We ran hybrid DFT (HSE06) on monoclinic Zn3CdHg2Se4Te2 (Cm, monoclinic) and found that its Cd2HgSe2Te–Zn2HgSe2Te mixing energy (P3m1 endmembers as reference) is 7.541 meV per atom.

When monoclinic ZnCd3Hg2Se4Te2 (Cm, monoclinic) is calculated with r2SCAN+rVV10, the Cd2HgSe2Te–Zn2HgSe2Te mixing energy (P3m1 endmembers as reference) is 7.193 meV per atom.